Calculated properties

| formula | symmetry | case | theory | remark | result |
|---|---|---|---|---|---|
| La2Ni3Ru | R-3m | (01-12) surface, ending in 2 Ni over La and, on the other side, ending in La over NiRu | r2SCAN | - | average surface formation energy 1.28 J/m2; average tensile surface stress (τ_11 + τ_22)/2 2.5 N/m |
| InLiMg₂Se₄ | Pmn2₁ | Mg(In) | r2SCAN+rVV10 with HSE06 band edges | further charges may be stable | full width at half maximum of the emission band at 300 K for electron capture at charge 0 0.47 eV |
| C₁₆H₁₇N₃O₄ | P1̄ | V(O), Wyck. 2i, x/a = 0.39, y/b = 0.95, z/c = 0.74 | HSE06 | - | donor level (0/+) above E_v 0.05 eV; donor level (0/+) below E_c 2.54 eV |
| Cr₄GeS₈(100) surface | F4̄3m | outermost layer 2 S, subsurface 2 S and 2 Cr | r2SCAN | - | γ_surf 0.4 J/m2 |
| S₆SbTi₂ | C2/m | - | r2SCAN+rVV10 | - | layer exfoliation energy 17.4 meV/Å²; per-atom exfoliation energy 62 meV/atom; E_exf (lower-energy stacking) 19.1 meV/Å²; monolayer DOS at E_F 0.21 per eV per atom; monolayer work function 5.86 eV |
| As₂Rh | P2₁/c | V(As), 4e (0.34, 0.63, 0.13), under optimal growth conditions for forming this defect | r2SCAN with HSE06 band edges | further charges may be stable | E_form (E_F at midgap) 2.44 eV |
| monoclinic HfO2 | P21/c | W on Hf's site next to interstitial O | PBE0 | W_Hf–O_i(-2) is lower with its parts further apart; the host may rearrange around W_Hf–O_i(-3) | triple acceptor level (3−/2−) above E_v 5.08 eV |
| α-SSn | Pnma | Hᵢ, at the allowed chemical potentials that minimize its formation energy | r2SCAN+rVV10 with HSE06 band edges | - | E_form (E_F at midgap) 1.50 eV |
| MgB7 | Imma | self-trapped hole | r2SCAN | no self-trapped carrier was found | polaron binding energy 0.00 eV |
| dolomite C₂CaMgO₆ | - | Li(Mg) | DD-RSH-CAM | further charges may be stable | acceptor level (−/0) above E_v 2.59 eV; acceptor level (−/0) below E_c 7.64 eV |
| CaCu₄P₂(100) surface | P4₂/mnm | outermost layer half a plane of Ca, subsurface Cu | r2SCAN | - | work function Φ 2.2 eV |
| PS₃Te | P2₁/c | - | r2SCAN+rVV10 | - | layer exfoliation energy 16.2 meV/Å²; per-atom exfoliation energy 81 meV/atom; depth of the monolayer valence band maximum below the vacuum level 5.48 eV |
| cubic CdSe(110) surface | F4̄3m | outermost layer CdSe, subsurface CdSe | r2SCAN+rVV10 | - | Δz of surface Cd (positive away from the slab center) -0.53 Å; Δz of surface Se (positive away from the slab center) 0.20 Å |
| Mg₀.₂₆₇Hf₀.₇₃₃Rh | Pm3̄m | configurationally random alloy | r2SCAN | The cell didn't keep the structure that is given, since it was strained by 5%, so its values are those of a distorted form | enthalpy of formation -0.9 eV per atom |
| layered perovskite BaIn₂La₂O₇(101) surface | - | outermost layer LaO₂, subsurface InO | r2SCAN | - | calculated E_g,surf 2.09 eV |
| Ba2VN3 | Cmce | (001) surface, ending in N over Ba | r2SCAN | - | Δz of surface N (positive away from the slab center) -0.10 Å |
| CoPV(001) surface | Pnma | outermost layer V, subsurface P | r2SCAN | - | γ_surf 2.6 J/m2 |
| Ga₃Ge₂NbO₁₄Sr₃(101̄0) surface | P321 | outermost layer O, subsurface Sr, from the bulk band edges | HSE06 | - | electron affinity 3.0 eV |
| O₃S(101̄) surface | P2₁/c | outermost layer O, subsurface S | r2SCAN+rVV10 | - | Δz of surface O (positive away from the slab center) 0.05 Å |
| BiB2O4F | P32 | Pb on Bi's site | HSE06 | further charges may be stable | transition level (−/+) above E_v 1.30 eV; transition level (−/+) below E_c 4.65 eV |
| beta-Ga2O3 | C2/m | S on O's site next to Ti on Ga's site | HSE06 | - | E_bind for (S(O)–Ti(Ga))³⁺ from S(O)²⁺ + Ti(Ga)⁺ (energy released on pairing) -0.85 eV; E_bind for (S(O)–Ti(Ga))⁺ from S(O)⁰ + Ti(Ga)⁺ (energy released on pairing) -0.32 eV; E_bind for (S(O)–Ti(Ga))⁰ from S(O)⁰ + Ti(Ga)⁰ (energy released on pairing) -0.18 eV |
| CaO₄Zn₃ | Cm | Li(Ca), at the allowed chemical potentials that minimize its formation energy | r2SCAN with HSE06 band edges | - | E_form (E_F at midgap) 0.05 eV |
| SrSnS3 | Pnma | Sn vacancy | r2SCAN with HSE06 band edges | - | triple donor level (2+/3+) above E_v 0.15 eV; triple donor level (2+/3+) below E_c 1.46 eV; transition level (0/2+) above E_v 0.84 eV; transition level (0/2+) below E_c 0.76 eV; transition level (2−/0) above E_v 1.30 eV; transition level (2−/0) below E_c 0.31 eV |
| CaIr₂Si₂(001) surface | I4/mmm | outermost layer half a plane of Ca, subsurface Si | r2SCAN | - | work function Φ 2.1 eV |
| F₂Ge(101) surface | P2₁2₁2₁ | outermost layer Ge, subsurface F | r2SCAN+rVV10 | - | γ_surf 0.2 J/m2 |
| Al₂CaO₆Si | Cc | P(Si) | HSE06 | - | transition level (−/+) above E_v 4.71 eV; transition level (−/+) below E_c 1.94 eV |
| Ba₂HgS₃(001) surface | Pnma | outermost layer Ba, subsurface S, from the bulk band edges | HSE06 | - | IP 4.8 eV |
| quadruple perovskite SrCu3Fe4O12 | Im-3 | - | r2SCAN | - | net magnetization 0.7 μB/atom |
| Ba₃I₂S₄ | C2/c | O(I) | HSE06 | further charges may be stable | donor level (0/+) above E_v 0.26 eV; donor level (0/+) below E_c 2.99 eV; acceptor level (−/0) above E_v 0.74 eV; acceptor level (−/0) below E_c 2.51 eV |
| In₂Se₂Te | I4₁md | Se(Te) | DD-RSH-CAM | - | transition level (2−/0) above E_v 2.61 eV; transition level (2−/0) below E_c 0.09 eV |
| D019 Fe₃Sn | - | isolated Mn impurity | r2SCAN | it replaces Fe | dissolution energy at saturation 0.03 eV; relaxation volume ΔV_rel 1.5 Å³ per solute atom; magnetic moment of the solute atom 3.4 μB |
| BiF₆Li(011̄2) surface | R3̄ | outermost layer half a plane of F, subsurface 2 F and LiBi | r2SCAN | - | filled surface-state level above E_v 0.25 eV; isotropic surface stress f (tensile positive) 0.2 N/m |